Calculated properties

orthorhombic NiTlCsSe2 [Imm2]; r2SCAN-L (remark: doubtful: it includes the strain energy of another functional's geometry); formation energy -0.64 eV per atom
tetragonal barium dioxide; HSE; formation energy -1.97 eV per atom; vs experiment: formation enthalpy = -152.5 kcal/mol (298 K)
trigonal ZnY3Mg2 [P-3m1]; SevenNet-l3i5 (machine-learned potential); formation energy -0.18 eV per atom
monoclinic Fe2Mn2Sc4Si3Ge [Pm], 4 + 4 superlattice; PET-OMat-S (machine-learned potential); formation energy -0.62 eV per atom
orthorhombic Ga2Co3Fe [Cmmm]; PET-OMat-S (machine-learned potential); formation energy -0.20 eV per atom
tetragonal zinc monoselenide [P4_2/mnm]; r²SCAN; formation energy -0.79 eV per atom; vs experiment: ZnSe (α, F-43m): formation enthalpy = -170.5 kJ/mol (298.15 K, third-law evaluation, transpiration vapour pressure)
trigonal Pb2Ba [P-3m1]; LDA; formation energy -0.56 eV per atom
Sc2IrNi [Fm-3m]; r²SCAN; formation energy -0.84 eV per atom
monoclinic Na4SiGeO6 [Cm], 2 + 2 superlattice; r2SCAN+rVV10; formation energy -2.32 eV per atom
tetragonal PtIrCo2Zr8 [P42_12], 2 + 2 superlattice; PET-OMat-S (machine-learned potential); formation energy -0.50 eV per atom
monoclinic Pt2TiZrSi4 [C2/m], 2 + 2 superlattice; vdW-DF2 (remark: doubtful: it includes the strain energy of another functional's geometry); formation energy -0.37 eV per atom
tetragonal dialuminum tritelluride [I4_1md]; WC; formation energy -0.37 eV per atom; vs experiment: Al2Te3 (phase not stated): formation enthalpy = -78 kcal/mol (298 K, combustion microbomb calorimetry)
tetragonal Co3MoNb2Ti2 [P4mm], 2 + 2 superlattice; MS-B86bl (remark: doubtful: it includes the strain energy of another functional's geometry); formation energy -0.25 eV per atom
tetragonal InTlHf2Sc4 [P4/mmm], 1 + 1 superlattice; r²SCAN; formation energy -0.23 eV per atom
hexagonal InCu6Ag [P-6m2]; HSE (remark: doubtful: it includes the strain energy of another functional's geometry); formation energy 0.01 eV per atom
orthorhombic WMoSn2O8 [Pmm2], 2 + 2 superlattice; r²SCAN (remark: doubtful: the cells may be in different spin or electronic states, so their differences needn't come from the stated change); formation energy -1.84 eV per atom
Cr3Si-type PtTa3; r²SCAN; formation energy -0.46 eV per atom
monoclinic HgZnBa2O4 [P2_1/m], 2 + 2 superlattice; r²SCAN; formation energy -1.96 eV per atom
tetragonal Co8VNbLu2 [P-4m2], 1 + 1 superlattice; MACE-MPA-0 (machine-learned potential); formation energy -0.13 eV per atom
Zr4Co4NiPd [Pmmm], 1 + 1 superlattice; PET-OMat-S (machine-learned potential); formation energy -0.37 eV per atom
tetragonal CuRuMg2 [P4/mmm]; GGA-PBEsol; formation energy 0.04 eV per atom
orthorhombic Cu2KRbC4 [Pmmm], 2 + 2 superlattice; PET-OMat-S (machine-learned potential); formation energy 0.21 eV per atom
monoclinic ZnMgSbN3 [Cm], 2 + 2 superlattice; PET-OMat-S (machine-learned potential); formation energy -0.16 eV per atom
monoclinic BiHg2SbAs2 [Pm], 1 + 1 superlattice; HSE (remark: doubtful: it includes the strain energy of another functional's geometry); formation energy 0.08 eV per atom